Compound; System; Theory; Remark; Result
SiH2Cl2 adsorbed on Si-terminated tetragonal WSi2(112) precovered with 8.0 Cl per nm²; 1.24 nm² cell; optB88-vdW//rev-vdW-DF2; "the same calculation in rev-vdW-DF2 missed its lab check on clean surfaces; the surface itself rearranges; the layer rearranges into a lower form than its reference; the layer has a lower arrangement that the search missed; may include a further rebuilding of the surface"; "adsorption energy, with more negative values meaning stronger binding -0.45 eV; coverage-induced change in adsorption energy from the clean surface (positive if weaker) 0.00 eV"
CO adsorbed on GaAs(110) with one OH on each top Ga and one H on each top As; intact molecule, surface coverage 0.74 nm^-2; ωB97M-V//r²SCAN+rVV10; "not checked against measurements; the surface is metastable, as it has a lower form; at best metastable, as a reacted form is lower in r2SCAN+rVV10"; Ead (negative values indicate attraction to the surface) -0.18 eV
IrCl3 on Cl-precovered Ir(111) (7.8 Cl/nm²); A = 1.03 nm²; RPBE//rev-vdW-DF2; "the same calculation in rev-vdW-DF2 missed its lab check on clean surfaces; the layer rearranges into a higher form than its reference, and a lower one may exist; an adsorbed state may be short-lived; the search may have missed a lower arrangement of the layer"; adsorption energy, with more negative values meaning stronger binding 0.07 eV
AlH(CH3)F adsorbed on Al/Ru-terminated RuAl(110); -; RPBE//rev-vdW-DF2; "the same calculation in rev-vdW-DF2 missed its lab check; some starts fell apart, so it may be short-lived"; "adsorption energy, with more negative values meaning stronger binding -2.08 eV; formation energy taking Al(s), CH4(g), HF(g) and H2(g) as the reference states -2.28 eV"
SiMe4 adsorbed on α-cristobalite SiO2(101) with 4.9 F per nm²; intact molecule, surface coverage 0.61 nm^-2; HSE06-D3//r²SCAN+rVV10; not checked against measurements; Ead (negative values indicate attraction to the surface) -0.39 eV
Mo(PhMe)2 adsorbed on Mo(110) precovered with 1.1 PhMe per nm²; A = 1.75 nm²; RPBE//rev-vdW-DF2; the same calculation in rev-vdW-DF2 missed its lab check on clean surfaces; "adsorption energy, with more negative values meaning stronger binding 0.48 eV; coverage-induced change in adsorption energy from the clean surface (positive if weaker) 0.44 eV"
SiH2Cl2 adsorbed on Ni-terminated δ-Ni2Si(100) (axes b < a < c) precovered with 22.9 Ni per nm²; A = 1.05 nm²; RPBE//rev-vdW-DF2; "the same calculation in rev-vdW-DF2 missed its lab check on clean surfaces; an adsorbed state may be short-lived; it may split as it lands"; adsorption energy, with more negative values meaning stronger binding -0.03 eV
Sn(NMe2)4 adsorbed on GaN(0001), with NH2 on three in four of the top Ga atoms and NH3 on the rest; intact molecule, surface coverage 0.95 nm^-2; rev-vdW-DF2//r²SCAN+rVV10; "not checked against measurements; the slab has an unscreened polarization field"; Ead (negative values indicate attraction to the surface) -0.60 eV
SiMe3(NMe2) adsorbed on bare tetragonal W2N(001), of the β-Mo2N type; intact molecule, surface coverage 0.68 nm^-2; vdW-DF2; "the same calculation in r2SCAN+rVV10 missed its lab check; the surface is metastable, as it has a lower form; at best metastable, as a reacted form is lower in r2SCAN+rVV10"; Ead (negative values indicate attraction to the surface) -1.00 eV
CH3 adsorbed on Ru(0001) precovered with trimethylenemethane at 2.9 per nm²; 1.02 nm² cell, tmm: trimethylenemethane; rev-vdW-DF2; this method missed its lab check on clean surfaces; "adsorption energy, with more negative values meaning stronger binding -1.84 eV; coverage-induced change in adsorption energy from the clean surface (positive if weaker) 0.64 eV"
NH3 adsorbed on Rh(211) precovered with 1.7 (EtCp) per nm²; 1.78 nm² cell; r²SCAN+rVV10//rev-vdW-DF2; "the same calculation in rev-vdW-DF2 missed its lab check on clean surfaces; the slab's lower magnetic state isn't used"; adsorption energy, with more negative values meaning stronger binding -1.10 eV
Al(iPr-amd)(C2H5)2/Ni2Al3(10-11) (Al-terminated); iPr-amd: N,N'-diisopropylacetamidinate; r²SCAN+rVV10//rev-vdW-DF2; "the same calculation in rev-vdW-DF2 missed its lab check; some starts fell apart, so it may be short-lived"; "adsorption energy, with more negative values meaning stronger binding -1.91 eV; formation energy taking Al(s), CH4(g), NH3(g) and H2(g) as the reference states 7.49 eV"
pyridine adsorbed on AlN(0001), with OH on three in four of the top Al atoms and H2O on the rest; intact molecule, surface coverage 1.00 nm^-2; ωB97M-V//r²SCAN+rVV10; "not checked against measurements; the slab has an unscreened polarization field; the surface is metastable, as it has a lower form"; Ead (negative values indicate attraction to the surface) -0.55 eV
EtSH adsorbed on fluorinated MgO(111), with 13.1 bridging F per nm²; coverage 1.09 per nm², intact; RPBE-D3//r²SCAN+rVV10; not checked against measurements; Ead (negative values indicate attraction to the surface) -0.33 eV
CoH(PF3)4 adsorbed on the H-precovered (10.2 nm⁻²), Co/Si-terminated CoSi(100) surface; A = 1.56 nm²; RPBE//rev-vdW-DF2; the same calculation in rev-vdW-DF2 missed its lab check on clean surfaces; "adsorption energy, with more negative values meaning stronger binding 0.27 eV; coverage-induced change in adsorption energy from the clean surface (positive if weaker) -0.31 eV"
OH adsorbed on fluorinated bixbyite In2O3(111) with 10.1 F per nm²; intact molecule, surface coverage 0.56 nm^-2; HSE06-D3//r²SCAN+rVV10; "not checked against measurements; one of several forms of this termination; a bond of the surface opens"; Ead (negative values indicate attraction to the surface) -1.05 eV
Al(CH3CH(CH2)CH3)3 adsorbed on Al/Cu-terminated η2-CuAl(001) (axes b < c < a); -; rev-vdW-DF2; "this method missed its lab check; a pose with a barely broken bond is lower; some starts fell apart, so it may be short-lived"; "adsorption energy, with more negative values meaning stronger binding -1.55 eV; formation energy relative to Al(s), CH4(g) and H2(g) 6.26 eV"
Mo(CO)6 bound to hydroxylated monoclinic HfO2(001), areal density of bridging OH 7.6/nm²; intact molecule, surface coverage 0.95 nm^-2; rev-vdW-DF2//r²SCAN+rVV10; not checked against measurements; Ead (negative values indicate attraction to the surface) -0.53 eV
Al(C2H5)3 on hfac-precovered (1.1 nm⁻²) Al-terminated θ-CuAl2(001); 1.83 nm² cell, hfac: hexafluoroacetylacetonate; RPBE//rev-vdW-DF2; "the same calculation in rev-vdW-DF2 missed its lab check on clean surfaces; the surface itself rearranges"; adsorption energy, with more negative values meaning stronger binding 0.43 eV
cyclic CH2CH2CH2CHCH adsorbed on Al-terminated NiAl(100); -; r²SCAN+rVV10//rev-vdW-DF2; the same calculation in rev-vdW-DF2 missed its lab check; "adsorption energy, with more negative values meaning stronger binding -1.92 eV; formation energy relative to CH4(g) and H2(g) 3.50 eV"
SiCl4 on Si-terminated TaSi2(10-12) with 11.8 preadsorbed Si atoms per nm²; A = 1.53 nm²; RPBE//rev-vdW-DF2; the same calculation in rev-vdW-DF2 missed its lab check on clean surfaces; "adsorption energy, with more negative values meaning stronger binding 0.25 eV; coverage-induced change in adsorption energy from the clean surface (positive if weaker) 0.03 eV"
Al(CH3)3 adsorbed on Al-terminated γ-TiAl(110) precovered with 17.5 Al per nm²; A = 1.37 nm²; rev-vdW-DF2; "this method missed its lab check on clean surfaces; an adsorbed state may be short-lived"; "adsorption energy, with more negative values meaning stronger binding -0.85 eV; coverage-induced change in adsorption energy from the clean surface (positive if weaker) 0.13 eV"
CF on clean anatase TiO2(101); intact molecule, surface coverage 0.86 nm^-2; r²SCAN+rVV10; "not checked against measurements; a self-trapped state could be lower; the gap nearly closes, so it's sensitive to the cell and method; at best metastable, as a reacted form is lower in r2SCAN+rVV10; a bond of the surface opens"; Ead (negative values indicate attraction to the surface) -3.05 eV
NiCp(NO) adsorbed on Si-terminated NiSi2(111) precovered with 2.6 N(CH3)2 per nm²; A = 1.15 nm²; rev-vdW-DF2; this method missed its lab check on clean surfaces; "adsorption energy, with more negative values meaning stronger binding -1.23 eV; coverage-induced change in adsorption energy from the clean surface (positive if weaker) 0.32 eV"